According to DFT-r2SCAN, La2Ac3Sb3As [P63/mcm] has a volume of 33.8 Å³/atom.

At the r2SCAN+rVV10 level, BeCN2 [I-4m2] shows a volume of 9.4 Å³/atom.

At the DFT-r2SCAN level, Co3RhN [Pm-3m] shows a mass per unit volume of 9.16 g cm⁻³, a cohesive energy (E_coh) of 4.82 eV atom⁻¹ and a DOS at E_F of 0.95 per eV per atom.

According to DFT-HSE06, Be3GaAsTe3 [R3m] has a computed bandgap energy of 2.03 eV.

At the DFT-PBE level, CsB2F7 [P21212] shows a mass per unit volume of 2.59 g cm⁻³, a signed distance to the hull of all other phases (positive above) of 3 meV/atom and a cohesive energy (E_coh) of 5.08 eV atom⁻¹.

At the r2SCAN+U level, CdMnCrO4 [P4122] shows a computed E_g^dir of 1.04 eV.

According to DFT-r2SCAN, Sc2Zr3Sn3 [P63/mcm] has a heat of formation of -0.66 eV atom⁻¹.

Measurements on Cs2Te (Pnma) find a density of 4.3 g/cm³ (pycnometric). At the DFT-r2SCAN level, Cs2Te [Fm-3m] shows a mass per unit volume of 3.63 g cm⁻³ and a cohesive energy (E_coh) of 2.45 eV atom⁻¹.